Calculated properties

compound	symmetry	functional	elastic constant C13 [GPa]	elastic constant C33 [GPa]	elastic constant C44 [GPa]	VRH Poisson's ratio	isotropic aggregate V_P [km s⁻¹]	aggregate shear-wave velocity V_S [km s⁻¹]	measured
LiAuSn2	P-3m1	LDA	21.48	68.38	29.27	0.319	2.802	1.444	-
ScAlO3	R3c	PBEsol	99.40	255.6	106.5	0.267	8.978	5.065	ScAlO3 (Pnma): longitudinal speed of sound = 9.25 km/s (polycrystal, bulk density 4.15 g/cm3); ScAlO3 (perovskite, Pnma): transverse speed of sound = 5.72 km/s (isotropic aggregate)